Calculated properties

* triclinic TaNb3Ir8 [P1]: LDA (remark: doubtful: it includes the strain energy of another functional's geometry) energy of mixing from TaIr2 and NbIr2 in the C2/m structure 0.314 meV/atom
* triclinic Ta3NbIr8 [P1]: LDA (remark: doubtful: it includes the strain energy of another functional's geometry) energy of mixing from TaIr2 and NbIr2 in the C2/m structure 0.230 meV/atom